Simulation summary

perovskite SrTiO3 with 1 Ba for Sr in 4 formula units, (001) film clamped to the lattice of LaNiO3, space group Cmm2, pseudocubic axes a ≤ b, single domain at 0 K and fixed strain / DFT-LDA (remark: the same calculation in r2SCAN+rVV10 missed its lab check; for one orientation of the dopants; the cell is polar, so this may be a frozen ferroelectric's response; omits the quantum motion that keeps real SrTiO3 non-polar) / cross-plane relative permittivity ε$_{r}$ from the D–E chord between ±1 MV/cm: 37.4 / P$_{ind}$ normal to the film (E = 1 MV/cm, stiffer sense): 3.11 μC cm⁻² / out-of-plane energy storage density at 1 MV/cm (stiffer polarity): 1.54 J/cm³
(111) superlattice composed of the perovskites SrTiO$_{3}$ and CaTiO$_{3}$, 1 and 3 cation planes in turn, stress-free, space group P21, pseudocubic axes a ≤ b ≤ c, single domain at 0 K and fixed strain / DFT (PBEsol) (remark: the same calculation in r2SCAN+rVV10 missed its lab check; functionals disagree on how polar it is; the cell is polar, so this may be a frozen ferroelectric's response; omits the quantum motion that keeps real SrTiO3 non-polar) / dielectric constant κ normal to the layers, averaged over the field range ±1 MV/cm: 260 / induced polarization perpendicular to the layers at E = 1 MV/cm: 22.93 μC cm⁻² / energy storage density at 1 MV/cm perpendicular to the layers: 8.08 J/cm³